Crystal & Space group & Case & Theory & Remark & Result \\
\hline
bare Cu(111) slab & - & N atom (in C2H5N; bonded to 2 C, and to Cu of the surface) of the adsorbed product of the step NMe2* → MeN=CH2* + H* (earlier: NMe2 is adsorbed alone), surface coverage 1.14 nm⁻² & r2SCAN ΔSCF on r2SCAN+rVV10 geometries & not checked against measurements; the product may have lower forms & core-level N 1s binding-energy shift (relative to N bonded to H and 2 C in gaseous HNMe2, after adding the adsorbate-free surface's work function) -0.91 eV; initial-state part of the N 1s shift (relative to N bonded to H and 2 C in gaseous HNMe2, after adding the adsorbate-free surface's work function) 3.05 eV; final-state (screening) part of the N 1s shift (relative to N bonded to H and 2 C in gaseous HNMe2, after adding the adsorbate-free surface's work function) -3.96 eV \\
a-In-Ga-O (cation ratio In:Ga = 1:2) & - & O atom (neighbours Ga at 1.95 Å (which has 5 O), Ga at 1.99 Å (5 O), In at 2.15 Å (5 O), In at 2.49 Å (5 O); 2.69 Å from the defect) at an O vacancy holding one H (charge +1; as H on metal; the missing O was bonded to 3 In and 1 Ga; nearest metals Ga at 1.9 Å, In at 2.1 Å, In at 2.3 Å, In at 2.7 Å and In at 3.6 Å) & DFT (r2SCAN) & not checked against measurements; a learned potential made the glass; without the cell's charged background, about 0.2 eV higher per unit of positive charge; with the core hole its sign may differ & initial-state O 1s binding energy relative to the average for oxygen in the defect-free film 0.48 eV; initial-state chemical shift of the O 1s XPS binding energy from the same atom's defect-free value 0.39 eV \\
zincite (zinc monoxide) & - & point defect Ru_Zn, charge 0, spin 2, about Cs symmetry, nucleus: O with 3 Zn at 1.95 to 1.96 Å and 1 Ru at 2.19 Å, 2.19 Å from the atom with the most spin, mean of 2 alike & DD-PBE0 on HSE06 geometries & - & a_iso(¹⁷O) -16.9 MHz; anisotropic ¹⁷O hyperfine coupling constant b (A∥ = a + 2b) -2.40 MHz; ¹⁷O quadrupole coupling constant -0.86 MHz; ∫(ρ↑ − ρ↓) dV over the atom's Voronoi cell 0.126 electrons \\
titanium disilicide & Fddd, orthorhombic & random substitution of titanium by hafnium, concentration 19% on the titanium sublattice, 6.2 per 100 sites overall & DFT-PBEsol & - & density 5.00 g/cc; (V − V_perfect)/V_perfect at equal number of lattice sites (uncertainty ≥ 0.5 pp) 3.0 % \\
β-Si3N4(0001) with respective NH2 and NH surface densities of 6.0 and 6.0 nm⁻² & - & reaction N-H* + Sn(iPr)(NMe2)3 → N-Sn(iPr)(NMe2)2* + HNMe2 (first ligand exchange), simulation cell of area 1.50 nm² & HSE06-D3(BJ)//r2SCAN+rVV10 with a ωB97M-V cluster correction & r2SCAN+rVV10 missed its lab check on barriers; includes a rearrangement after desorption & overall kinetic barrier (largest E_later − E_earlier over all pairs of states, counting desorption) 1.19 eV \\
anion-site S-doped P21/c monoclinic HfO2 at 3.12% of anion sites & - & relaxed lattice, Hf32O62S2 simulation cell & r2SCAN+rVV10 & - & mean Born charge of hafnium 5.16 e; mean Born charge of oxygen -2.60 e; mean Born charge of sulfur -1.91 e \\
wz-AlN:Ca,Zr with 8.33% Ca and 8.33% Zr as percentages of all cation sites & - & (0001) thin film, in-plane biaxial strain +3%, one Al40Ca4Zr4N48 quasirandom supercell, homogeneous ferroelectric switching along the path through the planar h-BN-like configuration & r2SCAN+rVV10 & - & mean anion travel with respect to the cation sublattice 0.990 Å; effective anion charge averaged over the switching path -3.09 e \\
shorted MIM structure with ruthenium-terminated RuAl(001) plates and a (001)-oriented P4mm KNbO3 insulator & - & 16 cation planes thick, ending in NbO2 below and KO above, CsCl-type RuAl strained to fit the film, abrupt single-domain model, at the top electrode & TASK on r2SCAN+rVV10 geometries & the same calculation in r2SCAN+rVV10 missed its lab check; the electrode is strained by up to 5.8%; sensitive to the k-mesh; carriers spilled into the film in r2SCAN+rVV10, so barriers and fields reflect a pinned band edge, not the interface; includes any change in the interface's bonding & change in electron barrier height on polarisation reversal (pointing away from the electrode minus towards it) 0.48 eV \\
bare (001) surface of monoclinic HfO2 & - & surface O atom (bonded to Hf, and to Ge of the adsorbate; 0.6 Å above the adsorbate-free surface's top heavy atom) beside reacted GeH4 (split into GeH3 (on O) and H (on Hf)), surface coverage 0.95 nm⁻² & PBEsol ΔSCF on r2SCAN+rVV10 geometries & its lab check passed, but had no case like this; the surface is metastable, as it has a lower form; other products may be lower & binding energy Eb of the oxygen 1s level with respect to the vacuum level of the surface without adsorbates (calibrated to one measured line) 536.31 eV; O 1s chemical shift referenced to the substrate's own O 1s line 0.13 eV \\
amorphous multicomponent oxide with In, Ga and Zn cations in a mole ratio of 3:1:1 & - & Zn atom (bonded to 4 O at 1.93 to 2.05 Å), pristine structure from quench run 7 & HSE06 on r2SCAN geometries & such values missed their lab check; a learned potential made the glass & ⁶⁷Zn C_Q -20.5 MHz \\
In-centred dangling bond with As₂O₂ back-bonding near the In-terminated InAs(001)/Al2O3 interface & - & 1.0 Å into the InAs from interface 1, the upper cation-terminated (001) face of InAs against Al2O3, total charge 0, reaction: In-H → bare In + H in a nearby bond & RPBE & one path at one site in one model; the bonds that change differ from those named; not checked against measurements & ΔE = E_final − E_initial -0.05 eV \\
dimer-reconstructed Si(100)-(2×1) surface with each dimer atom capped by one H & - & etch step (*Si)2(*SiH)SiCl + Cl(g) → (*Si)(*SiH)SiCl2 + *Si• (Cl• breaking the Si-Si back bond), cell area 1.18 nm² & r2SCAN+rVV10 & - & d(Si–Cl) of the new bond in the product 2.10 Å \\